Computed values

tetragonal Ca3 La1 Mg4 (P4/mmm) / r2SCAN / a-axis lattice constant: 3.958 Å / c: 16.07 Å
orthorhombic NiGe (Pnma), (010) surface, 3.4 Å film / SevenNet-l3i5 (machine-learned potential) / E_surf: 0.76 J/m^2
LiFeN (Pmn21) / LDA / DOS within ~0.2 eV of E_F: 0.392 states/eV per atom
monoclinic Cs3 Ga2 O6 Tl1 (C2/m) / LDA (remark: doubtful: it includes the strain energy of another functional's geometry) / enthalpy of mixing ΔH_mix from the R-3m end members CsTlO₂ and CsGaO₂: 14.21 meV atom⁻¹
monoclinic Ir1 La3 Pt2 (C2/m), Ag_{Pt} defect (site 2 of 2), 1 in 12 / HSE12s / DOS within ~0.4 eV of E_F: 0.522 states/eV per atom
B4NP2As (Cm), Zn substituting for B (next to 3 As and 1 P), 1 in 16 / HSE06 / DOS within ~0.4 eV of E_F: 0.022 states/eV per atom
ZrRh5Al4, (101) film, about 9 Å thick (on the ordered crystal's own axes) / PBEsol / DOS within ~0.2 eV of E_F: 0.426 states/eV per atom
monoclinic Bi2 Co1 Ti4 (C2/c) / BEEF-vdW / DOS within ~0.4 eV of E_F: 1.024 states/eV per atom